Simulation summary

1. monoclinic ordered KTa0.5Nb0.5O3 (space group #6), biaxially strained by -2.25% in the (001) plane, cell otherwise fixed: HSE06@PBE theoretical electronic band gap 3.66 eV; vs experiment: unstrained KTa0.5Nb0.5O3 (alloy): band gap = 3.6 eV
2. tetragonal HfO2, under an applied pressure of 7.5 GPa: HSE06@PBE theoretical minimum vertical band gap 6.564 eV; vs experiment: HfO2 (phase not stated) at ambient pressure: smallest direct gap = 5.9 eV